Crystal & Space group & Theory & Result \\
\hline
rhombohedral AlO3Sb & #148 & HSE & theoretical smallest valence-to-conduction band separation at the same k-point 4.70 eV; theoretical fundamental gap including spin–orbit effects 3.90 eV \\
(101)-oriented orthorhombic Ag6Au17Ni surface & #71 & BEEF-vdW, on RPBE's structures & ΔE_COOH* (BEEF-vdW) -0.57 eV; COOH adsorption energy minus HCOO adsorption energy using the BEEF-vdW functional 0.32 eV; ΔE_HCOO* (BEEF-vdW) -0.88 eV \\
trigonal Al2ScSe4 & #164 & r²SCAN+rVV10 & shear modulus 17 GPa; modulus of elasticity in tension 45 GPa \\
orthorhombic Bi3GaO6 & #36 & DD-RSH-CAM with spin-orbit coupling & theoretical difference between the lowest direct and fundamental band gaps (E_dir − Eg) in DD-RSH-CAM 0.12 eV \\
orthorhombic Si4TaTi & #22 & r²SCAN & enthalpy of formation -0.49 eV atom⁻¹ \\
rhombohedral Al4Nd3O12Y & #167 & HSE & enthalpy of formation -3.40 eV atom⁻¹ \\
tetragonal Bi2ILaO4 & #123 & r²SCAN+rVV10 & magnetization M 0.00 μ_B/atom \\
cubic HfPt2Zn & #225 & r²SCAN & enthalpy of formation -0.92 eV atom⁻¹ \\
(20-21)-oriented hexagonal BHf5Ir3 surface & #193 & GGA-PBEsol & surface energy per unit area 2.19 J m⁻² \\
triclinic Mo3O14P4 & #2 & r²SCAN+U & bulk modulus 74 GPa \\
KMg4P3 & R-3m & r²SCAN & density 2.05 g/cm³; energy above the lowest-energy combination of other phases 26 meV/atom; atomization energy per atom 3.02 eV atom⁻¹ \\
(001)-oriented monoclinic Cu6O8Pt surface & #12 & r²SCAN & r2SCAN-calculated adsorption energy E_ads for H2O -0.59 eV; r2SCAN-calculated adsorption energy E_ads for NH3 -0.88 eV; r²SCAN relative adsorption energy ΔΔE_ads(H2O − NH3) 0.28 eV \\
Zr4Sb2O & I4/mmm & r²SCAN & density 7.33 g/cm³; energy above the lowest-energy combination of other phases 211 meV/atom; atomization energy per atom 5.59 eV atom⁻¹; electronic density of states at the Fermi level N(EF) 0.70 per eV per atom \\
monoclinic ordered Cd0.25Zn0.75SnN2 & #5 & r²SCAN+rVV10 & enthalpy of formation -0.07 eV atom⁻¹ \\
cubic AlGeLaO6Sr & #216 & r²SCAN & enthalpy of formation -3.05 eV atom⁻¹ \\
fcc La & Fm-3m & GGA-PBEsol & weighted surface energy γ̄ (Wulff shape) 0.82 J m⁻²; percentage of total facet area from the dominant form in the equilibrium morphology 39 %; flatness of the Wulff construction 1; degree of elongation of the equilibrium particle shape 1; sphericity of the equilibrium crystal shape 0.95; ΔEf (5 nm particle) 0.218 eV atom⁻¹ \\